Simulation summary

* dissociation of adsorbed I2 into 2 adsorbed I atoms on W(110): optB88-vdW//rev-vdW-DF2 (remark: the same calculation in rev-vdW-DF2 missed its lab check; no saddle, as the path falls straight to the products; a reactant or product has no intact minimum) maximum energy along the proposed reaction path, relative to the gas-phase reactant -4.40 eV
* sixth transition state in the aqueous cleavage of the Si-N bond of Si(NH2)2-NH in the ring Si(NH2)2NH(SiH2NH)2 (a cluster model of silicon nitride) by acid hydrolysis with H3O⁺, 3 further explicit waters, etchant at 1 mol/L, associative path; at this point: Si-N breaks: B3LYP-D4/C-PCM length of the Si–N bond to the leaving group 2.459 angstrom, magnitude of the imaginary wavenumber 151 cm⁻¹
* the Σ9 (114)[1-10] symmetric tilt grain boundary in bcc Mo: LAK + Landauer transport (remark: the same calculation in r2SCAN missed its lab check) Sharvin-corrected specific resistance 0.956 fΩ m², mean reflection coefficient for electrons 53.1 %, ballistic Landauer conductance per unit area 0.5557 ×10¹⁵ S/m²
* Cu substituting for one Si atom at a depth of 2.3 Å in Mo/Si-terminated tetragonal MoSi2(110): RPBE on rescaled rev-vdW-DF2 geometries (remark: the same calculation in rev-vdW-DF2 missed its lab check on pure metals) substitutional formation energy E_form (Cu supplied by solid copper, Si removed to solid silicon) 1.69 eV
* beta-silicon nitride, Ga dopant on a Si site, q = -1, defect density 1×10²⁰ cm⁻³, without phonon-carrier scattering, orientational average: HSE06 (partly with r²SCAN force constants) + T-matrix and Boltzmann transport (remark: the same calculation in r2SCAN missed its lab check on dopants that give free carriers; the defect's scattering is probably a little low; this method makes the pure crystal's conductivity far too high) lattice contribution to the thermal conductivity at 200 K 137 W/(m·K), lattice contribution to the thermal conductivity at 400 K 73.1 W/(m·K), lattice contribution to the thermal conductivity at 600 K 51.7 W/(m·K)
* amorphous In-Ga-Zn oxide (In:Ga:Zn = 5:1:6), O atom (bonded to 2 In, 1 Ga and 1 Zn; 2.97 Å from the defect) at an O vacancy holding two H (charge +2; as one H on metal and a hydroxyl; the missing O was bonded to 1 In and 3 Zn; nearest metals Zn at 1.8 Å, In at 2.0 Å, Zn at 2.4 Å, Zn at 2.4 Å and In at 3.6 Å): LAK on r²SCAN geometries (remark: such values missed their lab check; a learned potential made the glass; includes a lasting rearrangement of the glass) oxygen-17 quadrupolar coupling C_Q -1.66 MHz
* Al3YN4 [Cm], Fe dopant on an Y site, ordered alloy, elemental reference states for all atomic chemical potentials: rev-vdW-DF2 with HSE06 band edges (remark: not checked against measurements) formation energy (EF = Eg/2) 2.23 eV, thermodynamically stable charge state at EF = E_VBM + Eg/2 0.00 e
* hafnium nitride [Fm-3m], random substitution of nitrogen by carbon, c = 2.9/100 per lattice site, or 6% relative to N sites only: r²SCAN on PBEsol geometries estimated relative weight of Hf states in the Fermi-level PDOS 82 %, estimated relative weight of N states in the Fermi-level PDOS 17 %, estimated relative weight of C states in the Fermi-level PDOS 1 %
* Rh at an Ni site in a-Ni60Nb40, unweighted average over sites: PBEsol on r²SCAN geometries (remark: the same calculation in r2SCAN missed its lab check; a learned potential made the glass; only 2 sites gave a value; sites were chosen for an easy hop of the host's atom) ΔQ relative to Ni self-diffusion (ΔEm − Eb, vacancy mechanism, Eb > 0 for attraction) -0.13 eV
* gas-phase dissociation SnCl2(thf) → SnCl2 + THF, thf: tetrahydrofuran: B2GP-PLYP-D3(BJ)//ωB97X-D3(BJ) (remark: not checked against measurements) bond dissociation energy at 0 K 0.93 eV
* gas-phase reaction InCp3 + H2O → InCp2(OH) + CpH: PBE0-D3(BJ) transition-state imaginary wavenumber (magnitude) 909 cm⁻¹, transition-state O-H bond length (bond being broken) 1.365 angstrom, transition-state In-C bond length (bond being broken) 3.300 angstrom, transition-state C-H bond length (bond being formed) 1.300 angstrom, transition-state In-O bond length (bond being formed) 2.109 angstrom
* gas-phase EI fragmentation pathway InH2(NH3) + e⁻ → [InH2]⁺ + NH3 + 2e⁻: CCSD(T)//ωB97X-D3(BJ) (remark: not checked against measurements) 0 K thermochemical threshold energy 7.27 eV
* aqueous conversion of [Cu(C3H3NS)(H2O)3]⁺ (distorted tetrahedral, singlet, ligand bound by 1 ring N) to [Cu(C3H3NS)(H2O)2]⁺ (T-shaped, singlet, ligand bound by 1 ring N), balanced by liquid water; ligand, in any protonation state: thiazole: LC-ωPBE-D3(BJ)/SMD//B3LYP-D4 with no outer waters (remark: not checked against measurements) standard ΔG at 25 °C -10.7 kJ mol⁻¹
* gas-phase reaction Ga(SiCl3)Cl2 → GaCl2 + SiCl3: PBE0-D3(BJ) (remark: not checked against measurements) enthalpy of bond dissociation at 298 K 265.7 kJ mol⁻¹, entropy change of the reaction at 298 K and 1 bar 169 J/(mol K)
* the gas-phase reaction AlH2F → AlH + HF: CCSD(T)//PBE0-D3(BJ) (remark: not checked against measurements) single-step barrier height in enthalpy at 298 K 337.4 kJ mol⁻¹
* isolated neutral Zn–Ru atom pair, lowest potential curve found, separated-atom asymptote set to zero: scalar-relativistic r²SCAN (remark: not checked against measurements) interaction energy at a separation of 2.2 Å -0.478 eV, interaction energy at a separation of 2.4 Å -0.757 eV